Calculated properties

- Nd/Al co-doped CaTiO$_3$ perovskite (3 Nd replacing Ca and 3 Al replacing Ti per 8 f.u.), space group P1, single quasi-random configuration, relaxed stress-free cell, referred to pseudocubic axes a ≤ b ≤ c: r2SCAN+rVV10 (remark: not checked against measurements; the perovskite cell's tilts and polarity may come from its cation order; the cell is polar, so this may be a frozen ferroelectric's response; includes local shifts around the defects) polarization estimated from nominal ionic charges 5.9 μC cm⁻²
- monoclinic (P21/c) ZrO2 with Ca on 6.25% of the cation sites and Nb on 12.5% of the cation sites, stress-free, one quasi-random Zr26Nb4Ca2O64 cell: r2SCAN+rVV10 Bader charge of Nb (average) 2.86 e, Bader charge of Zr (average) 2.68 e, Bader charge of Ca (average) 1.58 e, Bader charge of O (average) -1.32 e
- bixbyite indium(III) oxide, C$_{\mathrm{i}}$, 1×10²⁰ cm⁻³ of defects in the +4 charge state, neglecting phonon-carrier scattering: PBEsol (partly with r2SCAN force constants) + T-matrix and Boltzmann transport (remark: the same calculation in r2SCAN missed its lab check on dopants that give free carriers; the defect's scattering is probably a little low) ⟨τ$_{ph}$-def⁻¹⟩ at 0.5 THz 0.42 ns⁻¹, ⟨τ$_{ph}$-def⁻¹⟩ at 1 THz 8.1 ns⁻¹, ⟨τ$_{ph}$-def⁻¹⟩ at 1.5 THz 59 ns⁻¹, ⟨τ$_{ph}$-def⁻¹⟩ at 2 THz 170 ns⁻¹, ⟨τ$_{ph}$-def⁻¹⟩ at 3 THz 160 ns⁻¹, ⟨τ$_{ph}$-def⁻¹⟩ at 4 THz 150 ns⁻¹
- gaseous AlH3(thf), name: trihydrido(tetrahydrofuran)aluminium: binary-encounter-Bethe (BEB) theory on Hartree-Fock orbitals with an ωB97M-V threshold (remark: this method missed its lab check) peak electron-impact total ionization cross section (TICS) 15.1 Å²